DFT (PBEsol) gives a (101) slab of MgLa2Co2 intermetallic in P4/mbm, No. 127 (film thickness 8.7 Å) a work function φ of 2.5 eV.
DFT (PBEsol) gives a film, in (001) orientation, of YIr4Ga6 intermetallic (around 9 Å in thickness, indices relative to the ordered structure's axes, outermost Ga exchanged for Al) a work function φ of 4.5 eV.